crystal; case; functional; remark; areal density of contacts from the film's Zr to the electrode's V [per nm²]; shortest length of contacts from the film's Zr to the electrode's V [Å]; mean length of contacts from the film's Zr to the electrode's V [Å]
Pca2_1 Hf0.5Zr0.5O2(111) ferroelectric capacitor with N-terminated VN(111) electrodes under short-circuit boundary conditions; 6 cation planes thick, ordered alloy, rock-salt VN strained to fit the film, abrupt single-domain model, polarization counted from cubic fluorite, at the interface that the polarization points away from; r2SCAN+rVV10; "not checked against measurements; the electrode is strained by up to 6.9%; an electrode reconstructed"; 2.2; 3.67; 3.67